compound  space group  method  remark  result
orthorhombic ZnAl2GeN4 (010)  Pmn21  r2SCAN meta-GGA  -  γ_surf 2.0 J/m^2
LiBaAgAs2  I-4m2  r2SCAN meta-GGA  -  calculated band gap E_g 0.0 eV
orthorhombic Ti3Be2Si3 (001)  Cmcm  r2SCAN meta-GGA  -  work function φ 5.0 eV
tetragonal PbSnTe2  P4/mmm  AFQMC on cohesion (with the RPA's size correction)  -  AFQMC cohesive energy 3.22 eV/atom; fraction of the cohesive energy due to electron correlation 63 %
kesterite-type Cu2ZnGeS4  -  r²SCAN+rVV10  -  shear elastic modulus 37 GPa; Young's modulus 98 GPa
triclinic MgMo3S4 (010)  P-1  r2SCAN meta-GGA  -  γ_surf 0.4 J/m^2
cubic Fe11Si5  Pm-3m  r2SCAN meta-GGA  not an altermagnet  degree of spin polarisation of a current flowing in the best direction 0.00 %; maximal altermagnetic spin-splitting energy 0.00 eV; average AM spin splitting 0.000 eV
tetragonal Ti3MoRh (110)  I4mm  r2SCAN meta-GGA  -  work function φ 4.4 eV